We ran DFT-r2SCAN on Zr$_{4}$AlC$_{2}$Bi (space group P$\bar{6}$m2) and found that its width of hyperbolic range is 0.00 eV and its mean interband ε2 from 800 to 2500 nm is 34.
When Mo3Rh2Pt2 (space group P-1) is calculated with DFT-r2SCAN, the width of hyperbolic range is 0.00 eV and the mean interband ε2 from 800 to 2500 nm is 78.
We ran DFT-r2SCAN on Cu$_{15}$Pd$_{2}$Sr$_{2}$ (space group R$\bar{3}$m) and found that its width of hyperbolic range is 0.00 eV and its mean interband ε2 from 800 to 2500 nm is 35.
When Sn$_{2}$PdMg (space group P2$_{1}$/m) is calculated with DFT-r2SCAN, the width of hyperbolic range is 0.00 eV and the mean interband ε2 from 800 to 2500 nm is 47.
We ran DFT-r2SCAN on Zr2AuAl (space group Pmmm) and found that its width of hyperbolic range is 0.00 eV and its mean interband ε2 from 800 to 2500 nm is 30.
We ran DFT-r2SCAN on MgZr$_{4}$C$_{2}$Bi (space group P$\bar{6}$m2) and found that its width of hyperbolic range is 0.00 eV and its mean interband ε2 from 800 to 2500 nm is 31.
We ran DFT-r2SCAN on LaPdZnSi2 (space group I-4m2) and found that its width of hyperbolic range is 0.00 eV and its mean interband ε2 from 800 to 2500 nm is 22.
When Pd2Ge (space group P4/nmm) is calculated with DFT-r2SCAN, the width of hyperbolic range is 0.00 eV and the mean interband ε2 from 800 to 2500 nm is 41.
When AlGa$_{2}$Au$_{4}$Sr (space group R$\bar{3}$m) is calculated with DFT-r2SCAN, the width of hyperbolic range is 0.00 eV and the mean interband ε2 from 800 to 2500 nm is 46.
When Al$_{9}$LaSr$_{2}$ (space group R$\bar{3}$m) is calculated with DFT-r2SCAN, the width of hyperbolic range is 0.00 eV and the mean interband ε2 from 800 to 2500 nm is 58.
When Zn7In6 (space group R-3m) is calculated with DFT-r2SCAN, the width of hyperbolic range is 0.00 eV and the mean interband ε2 from 800 to 2500 nm is 86.
We ran DFT-r2SCAN on CoNbHf$_{2}$ (space group P4/mmm) and found that its width of hyperbolic range is 0.00 eV and its mean interband ε2 from 800 to 2500 nm is 43.
We ran DFT-r2SCAN on Ni8PdP2 (space group P-1) and found that its width of hyperbolic range is 0.00 eV and its mean interband ε2 from 800 to 2500 nm is 51.
We ran DFT-r2SCAN on GaZnNi$_{2}$ (space group P4/mmm) and found that its width of hyperbolic range is 0.00 eV and its mean interband ε2 from 800 to 2500 nm is 11.
When SrZn5 (space group Pnma) is calculated with DFT-r2SCAN, the width of hyperbolic range is 0.00 eV and the mean interband ε2 from 800 to 2500 nm is 37.
When Nb$_{3}$Ta$_{4}$Hf (space group P4/mmm) is calculated with DFT-r2SCAN, the width of hyperbolic range is 0.00 eV and the mean interband ε2 from 800 to 2500 nm is 27.